DFT results

ZrGeO4 (I41/a) by HSE06+BSE => binding energy of the lowest zero-momentum exciton 0.670 eV, lowest dipole-allowed exciton energy 5.260 eV, index of refraction at 589 nm (excitons included) 2.131
niobyl phosphate (No. 129) by HSE06+BSE => binding energy of the lowest zero-momentum exciton 1.244 eV, lowest dipole-allowed exciton energy 4.637 eV, index of refraction at 589 nm (excitons included) 2.024
Na2Hf2O5 (No. 12), -0.75% uniaxial deformation along [100] by HSE06+BSE => binding energy of the lowest zero-momentum exciton 0.691 eV, lowest dipole-allowed exciton energy 4.337 eV, index of refraction at 589 nm (excitons included) 1.836
AuCuGa2O4 (No. 187), external pressure of 8 GPa by HSE06+BSE => binding energy of the lowest zero-momentum exciton 0.228 eV, index of refraction at 589 nm (excitons included) 2.928
Cs2SiH6 (No. 225) by HSE06+BSE => binding energy of the lowest zero-momentum exciton 0.729 eV, index of refraction at 589 nm (excitons included) 1.894
CsTlZrF6 (P312) by HSE06+BSE => binding energy of the lowest zero-momentum exciton 1.811 eV, lowest dipole-allowed exciton energy 4.654 eV, index of refraction at 589 nm (excitons included) 1.658
Y2CN2O2 (P-3m1), +4.5% shear strain between [11-20] and [1-100] by HSE06+BSE => binding energy of the lowest zero-momentum exciton 0.680 eV, index of refraction at 589 nm (excitons included) 2.044
LiLa2NbO6 (No. 14) by HSE06+BSE (remark: doubtful) => binding energy of the lowest zero-momentum exciton 0.898 eV, lowest dipole-allowed exciton energy 4.387 eV, index of refraction at 589 nm (excitons included) 2.245
LaSnSbO6 (No. 149) by HSE06+BSE (remark: doubtful) => binding energy of the lowest zero-momentum exciton 0.659 eV, lowest dipole-allowed exciton energy 4.545 eV, index of refraction at 589 nm (excitons included) 1.940
RbZn2BO3Cl2 (No. 155), external pressure of 6 GPa by HSE06+BSE => binding energy of the lowest zero-momentum exciton 0.776 eV, lowest dipole-allowed exciton energy 4.908 eV, index of refraction at 589 nm (excitons included) 1.771
HfW2O8 (P-3m1), +1.6% biaxial strain in the (0001) plane by HSE06+BSE => binding energy of the lowest zero-momentum exciton 1.397 eV, lowest dipole-allowed exciton energy 4.070 eV, index of refraction at 589 nm (excitons included) 1.988
Li6PO5I (No. 216) by HSE06+BSE => binding energy of the lowest zero-momentum exciton 0.710 eV, lowest dipole-allowed exciton energy 6.222 eV, index of refraction at 589 nm (excitons included) 1.855